Crystal	Symmetry	Case	Theory	Remark	Result
CdMg2O4Zn	R-3m, No. 166	-	SevenNet-0 (machine-learned potential)	without LO-TO splitting	highest optical phonon frequency at Γ 546 cm-1
NiPtSi	I-4m2, No. 119	-	GGA-PBE	-	lattice parameter a 3.939 Å; unit-cell edge length c 5.493 Å
Cr2MoSi6	C222, No. 21	neutral antisite Cr on the Mo sublattice (CrMo), 36 atoms per supercell, pure elements as reference	GGA-PBE	doubtful: it includes the strain energy of another functional's geometry	defect formation enthalpy ΔHf 0.1 eV
ordered InP0.25Sb0.75	Amm2, No. 38	-	WC	-	calculated band-gap energy 0.0 eV
Al3PAs2	P3m1	(11-20) surface, 5.9 Å film	PBE+D3	-	E_vac − E_CBM 5.1 eV
(010) N3Ti2Zr surface	Immm, No. 71	6.5 Å thick	r²SCAN	doubtful: it includes the strain energy of another functional's geometry	surface formation energy 1.4 J/m^2
ordered Cd0.4Zn0.6S	R3m, No. 160	-	PBEsol+D3(BJ)	-	calculated band-gap energy 1.6 eV
GeS2Se2Sn	Pm, No. 6	nanosheet, 1 layer thick	vdW-DF-cx	doubtful	ionisation energy 5.9 eV
Pt	Fm-3m	neutral H interstitial, 27-atom cell, from the pure elements	PET-MAD-S 1.6 (machine-learned potential)	-	defect formation enthalpy ΔHf 0.5 eV
chalcopyrite lithium indium telluride	-	substitutional Na impurity at the Li site (NaLi), 1 out of 8	r²SCAN	-	lattice parameter a 6.566 Å; unit-cell edge length c 12.65 Å; mean distance between the dopant and its 4 nearest neighbours 2.969 Å; volume change per atom 2.048 %
TiSiC2	P3m1	(11-20) surface, 8.0 Å film	GGA-PBE	-	E_vac − E_CBM 3.4 eV
Sr4BiSb	I4mm	-	GGA-PBEsol	-	lattice parameter a 4.993 Å; unit-cell edge length c 17.79 Å; theoretical density 5.102 g/cc; average distance from each atom to its closest neighbor 3.367 Å; shortest interatomic contact 3.324 Å